First-principles data

Cs3BrI2 (space group Cmmm), (100) surface plane, film thickness 15.7 Å / PBE0@PBE / ionization potential 5.87 eV
SbAsP2 (space group P1) / PET-OMat-S (machine-learned potential) (remark: doubtful: it includes the strain energy of another functional's geometry) / formation energy 0.12 eV/atom
γ-HAlO2 (space group Cmc21), free-standing 2D crystal, 2 monolayers / MACE-MPA-0+D3(BJ) (machine-learned potential) / cleavage energy 1.09 J/m2
cotunnite-type CaH2 (space group Pnma), La substituting for Ca, 1 in 8 / DFT (PBEsol) / lattice constant a 5.805 Å / lattice constant b 3.610 Å / lattice constant c 6.740 Å / mean distance from the doped site to its 9 nearest neighbours 2.417 Å / change in volume per atom 2.835 %
Zr2SnGeSi2N8 (space group Pm) / DFT (PBE) / electron effective mass 0.60 m_e
B20 RhGe (space group P213), (001) surface, 4.8 Å film / DFT (PBE) / work function 4.47 eV
Sr3SeTe2 (space group P-6m2), neutral Se-site vacancy, 24-atom supercell, referenced to the pure elements / DFT (PBEsol) / formation energy 4.57 eV
Hf3TaC2N2 (space group R-3m), substitutional Ti impurity at the Hf site (next to 6 N), 1/12 substitution / DFT (PBE) / density of states within about 0.4 eV of the Fermi level 0.305 states/eV per atom
GaAl2F9 (space group Cmmm), substitutional O impurity at the F site (site 4 of 4), 1/18 substitution / rSCAN / net spin moment of the cell 1 μB / largest spin moment on one atom 0.744 μB
δ-tungsten mononitride, neutral C interstitial, calculated in a cell of 36 atoms / DFT (PBE) / density of states within about 0.4 eV of the Fermi level 0.472 states/eV per atom
thortveitite (Sc2Si2O7) (space group C2/m), neutral Si-on-Sc antisite, 33-atom cell / DFT (PBE) / mean outward shift of the defect site's first shell of neighbours -0.319 Å / largest shift of a host atom 0.727 Å
ordered Zn0.5Cd0.5F2 (space group Cmmm) / DFT (PBEsol) / volume 13.5 Å³/atom
aluminum monoxycarbide (Al2CO) (space group P-6m2) / DFT (r2SCAN) / calculated band gap 2.28 eV
ordered Ga0.8Al0.2P (space group Imm2) / DFT (PBE) / lattice constant a 3.894 Å / lattice constant b 19.46 Å / lattice constant c 5.503 Å / density 3.669 g/cm³ / mean distance to the nearest neighbour 2.382 Å / shortest distance between two atoms 2.379 Å
RuNi2AgAl4 (space group R-3m), Si substituting for Al (next to 1 Ag, 6 Al, 4 Ni and 3 Ru), 6.25% Si / DFT (PBE) / lattice constant a 4.213 Å / lattice constant c 21.07 Å / mean distance from the doped site to its 14 nearest neighbours 2.726 Å / change in volume per atom -0.382 %
Pt3NiSi4 (space group Pm) / revPBE / density of states within about 0.4 eV of the Fermi level 0.264 states/eV per atom
BiSbSe3 (space group R3m), free-standing 2D crystal, 1L / DFT (LDA) / electron affinity 5.12 eV
silver (Ag) (space group R-3m) / DFT (LDA) / density of states within about 0.2 eV of the Fermi level 0.281 states/eV per atom / mean Fermi velocity 13.10 10⁵ m/s
LiSbTe2 (space group P-3m1), (10-10) surface plane, film thickness 14.8 Å / DFT (PBEsol) / calculated smallest direct gap 0.973 eV
TaTi3Zn2Si2 (space group Fmm2) / DFT (PBEsol) / formation energy -0.39 eV/atom
Y3Au4 (space group R-3), neutral Au-site vacancy (site 3 of 3), 28-atom simulation cell, Au-rich chemical potentials / PET-MAD-S 1.6 (machine-learned potential) / formation energy 1.97 eV
TaWS4, free-standing 2D crystal / DFT (r2SCAN) / density of states within about 0.4 eV of the Fermi level 0.359 states/eV per atom
Nb2AlC MAX phase (space group P63/mmc), neutral H interstitial, 32-atom cell, from the pure elements / PET-OMAD-S (machine-learned potential) / formation energy 0.01 eV
Ta2GeTe (space group Imm2) / DFT (LDA) / calculated band gap 0.00 eV
alpha-quartz SiO2 (space group P3221), (0001) surface, 10.9 Å film / HSE06@PBE / calculated band gap 5.68 eV [measured: bulk SiO2 (α-quartz, P3121): band gap 8.9 eV]
ordered SnS1.25Se0.75 (space group R3m), neutral Se-site vacancy, 24-atom supercell, referenced to the pure elements / PET-OMAD-S (machine-learned potential) / formation energy 1.44 eV
MoSeTe (space group P-6m2), substitutional vanadium impurity at the Mo site (next to 6 Se), with 12.5% vanadium / rev-vdW-DF2 / lattice constant a 3.423 Å / lattice constant c 13.39 Å / mean distance from the doped site to its 6 nearest neighbours 2.516 Å / change in volume per atom -0.802 %
YCuAsP (space group P4/nmm), Hf substituting for Y, 1 in 8 / PET-OMat-S (machine-learned potential) / substitution energy 1.07 eV
CsCl-type LiHg (space group Pm-3m) / DFT (PBEsol) / density of states within about 0.4 eV of the Fermi level 0.313 states/eV per atom
Na2Bi2S3Te (space group Cm), (010) surface plane, film thickness 4.2 Å / PBE0@PBE / ionization potential 5.82 eV
WSSe (space group R3m), free-standing 2D crystal, 5 monolayers / PBE+D3(BJ) / cleavage energy 0.68 J/m2
ordered HgS0.5Te0.5 (space group R3m), (11-20) surface plane, film thickness 8.8 Å / r2SCAN+D3(BJ) / calculated band gap 1.00 eV